Simulation summary

reaction Mo((CH3)3CN)2(N(CH3)2)2* → Mo((CH3)3CN)2(CH3NCH2)(N(CH3)2)* + H* on Si-terminated tetragonal MoSi2(112) precovered with 1.8 (CH3)3CN per nm², A = 1.65 nm² by optB88-vdW//rev-vdW-DF2 (remark: the same calculation in rev-vdW-DF2 missed its lab check on clean surfaces' barriers; the surface itself rearranges; the barrier may be far too high, as the path may not begin at the reactant's lowest pose; only an estimate, as no saddle converged) → reaction barrier measured from the adsorbed reactant 0.89 eV
the reaction CH3CH2CHCH2* → CH3CHCHCH2* + H* on Rh(100) by rev-vdW-DF2 (remark: this method missed its lab check) → reaction barrier measured from the adsorbed reactant 0.17 eV, apparent activation energy relative to the gas-phase reactant -1.36 eV
the reaction Ru(chd)(CO)3* → Ru(cyclo[CH2CHCHCHCHCH])(CO)3* + H* on Al-terminated RuAl(100) precovered with 1.9 CH3CH(CH2)CH3 per nm², 1.61 nm² cell, chd: 1,3-cyclohexadiene by RPBE//rev-vdW-DF2 (remark: the reactant is unbound in this method, so this means little) → reaction barrier measured from the adsorbed reactant 1.34 eV
reaction Ti(N(CH3)2)2Cl2* → Ti(N(CH3)2)Cl2* + N(CH3)2* on Al-terminated Al3Ti(110) precovered with 5.0 C2H5 per nm², A = 1.4 nm² by rev-vdW-DF2 (remark: this method missed its lab check on clean surfaces' barriers; the barrier may be too high, as the path starts above the reactants' lowest state; the saddle has no imaginary mode on a rigid slab; the program warned about an electronic state; the layer rearranges into a higher form than its reference, and a lower one may exist) → reaction barrier measured from the adsorbed reactant 2.39 eV, apparent activation energy relative to the gas-phase reactant 1.88 eV